Calculated properties

When Mo2WTaSe8 [Cm, No. 8] (uniaxially strained by +0.75% along [010]) is calculated with PBE+D3(BJ), the distance from tantalum to the furthest atom in its first coordination sphere is 2.568 Å and the average strain perpendicular to the loading direction is -0.136 %.

We ran DFT (LDA) on VTa2C3 [Immm, No. 71] (biaxially strained by +0.75% in the (100) plane) and found that its distance from tantalum to the furthest atom in its first coordination sphere is 2.205 Å and its ε⊥ (normal to the (100) plane) is -0.469 %.

We ran DFT-r2SCAN on VTaTiSi6 [P2, No. 3] (uniaxially strained by +2% along [010]) and found that its distance from tantalum to the furthest atom in its first coordination sphere is 2.718 Å and its average strain perpendicular to the loading direction is -0.281 %.

We ran PBE+D3(BJ) on TaInS2Se2 [Pm, No. 6] (biaxially strained by -0.5% in the (100) plane) and found that its distance from tantalum to the furthest atom in its first coordination sphere is 2.688 Å and its ε⊥ (normal to the (100) plane) is 0.174 %.

When NbTa2SbO10 [Pm, No. 6] (uniaxially strained by +2% along [100]) is calculated with DFT-PBE, the distance from tantalum to the furthest atom in its first coordination sphere is 2.243 Å and the average strain perpendicular to the loading direction is -0.268 %.

When NbTaN2 [Pm, No. 6] (biaxially strained by +2% in the (001) plane) is calculated with DFT-PBE, the distance from tantalum to the furthest atom in its first coordination sphere is 2.276 Å and the ε⊥ (normal to the (001) plane) is -1.065 %.

When Ta3WC4 [C2/c] (-0.8% uniaxial strain along [100]) is calculated with DFT (LDA), the distance from tantalum to the furthest atom in its first coordination sphere is 2.232 Å and the average strain perpendicular to the loading direction is 0.216 %.

We ran DFT-PBE on Ta2HfCaO8 [P2, No. 3] (uniaxially strained by -0.8% along [001]) and found that its distance from tantalum to the furthest atom in its first coordination sphere is 2.066 Å and its average strain perpendicular to the loading direction is 0.253 %.